Relaxed structures from a DFT study of the aqueous cleavage of the Si-O bond of Si(OH)2F-OSiH3 (a cluster model of SiO2) by HF2⁻; 2 further explicit waters

They can include metastable forms and fragments. Learned potentials proposed many of the starting structures.

The reactants' complex (3 F, 10 H, 5 O and 2 Si atoms, charge -1, singlet), relaxed in B3LYP-D4 in a continuum of water:
20
pbc="F F F"
O -0.976 -0.984 0.931
Si 0.094 -1.051 -0.276
O 1.271 0.057 -0.251
F -0.72 -0.885 -1.667
O 0.76 -2.52 -0.297
Si 2.146 -3.415 -0.326
F 0.662 2.552 -0.105
F -0.188 2.891 2.033
O -2.328 1.274 1.226
O -1.717 2.209 -1.326
H -1.509 -0.144 1.073
H 1.056 1.033 -0.197
H 2.901 -3.207 0.932
H 1.757 -4.837 -0.454
H 2.982 -3.011 -1.481
H 0.215 2.758 1.083
H -2.281 1.608 0.298
H -1.695 1.849 1.7
H -1.621 1.439 -1.908
H -0.807 2.384 -0.988

The products' complex (3 F, 10 H, 5 O and 2 Si atoms, charge -1, singlet), relaxed in B3LYP-D4 in a continuum of water:
20
pbc="F F F"
O 0.789 0.53 0.866
Si 2.026 1.059 -0.124
O 2.35 0.389 -1.619
F 3.136 -0.02 0.583
O -1.62 0.343 -0.136
Si -1.899 0.886 -1.674
F 2.945 2.322 0.398
F 0.933 2.185 -0.818
O -1.698 -2.232 0.86
O 0.754 -1.907 2.087
H 0.935 -0.308 1.371
H 1.835 0.789 -2.335
H -3.21 0.318 -2.073
H -0.855 0.418 -2.619
H -1.978 2.366 -1.732
H -2.457 -2.32 1.456
H 0.651 -1.881 3.05
H -1.781 -1.329 0.471
H -0.705 0.488 0.254
H -0.151 -2.095 1.734

An intermediate (3 F, 10 H, 5 O and 2 Si atoms, charge -1, singlet), relaxed in B3LYP-D4 in a continuum of water:
20
pbc="F F F"
O -0.144 -0.816 -1.071
Si -0.688 0.457 -0.108
O 0.275 1.05 1.142
F -1.339 -0.675 0.969
O -2.191 1.121 -0.382
Si -2.738 2.37 -1.302
F 0.043 1.597 -1.208
F 3.506 -3.058 -0.849
O 1.795 -0.857 2.412
O 1.437 -2.572 0.318
H 2.643 -2.839 -0.362
H 0.85 1.781 0.87
H -4.203 2.457 -1.083
H -2.49 2.139 -2.747
H -2.122 3.66 -0.902
H 0.328 -0.521 -1.864
H 1.229 -0.135 2.042
H 1.352 -1.131 3.229
H 1.609 -2.027 1.13
H 0.847 -2 -0.235

An intermediate (3 F, 10 H, 5 O and 2 Si atoms, charge -1, singlet), relaxed in B3LYP-D4 in a continuum of water:
20
pbc="F F F"
O 1.411 1.504 1.034
Si -0.224 1.599 0.94
O -1.019 2.049 -0.422
F -1.106 1.012 2.197
O -0.292 -0.282 0.35
Si -0.96 -1.574 1.187
F -0.268 3.139 1.59
F 0.789 -0.839 -1.714
O -1.333 0.449 -2.639
O 2.904 -0.483 -0.153
H 1.889 0.718 0.678
H -1.185 1.402 -1.148
H -0.697 -2.77 0.354
H -0.307 -1.727 2.505
H -2.418 -1.387 1.348
H 0.191 -0.529 -0.578
H -0.543 -0.112 -2.449
H -2.086 -0.161 -2.618
H 2.221 -0.718 -0.827
H 3.033 -1.292 0.365
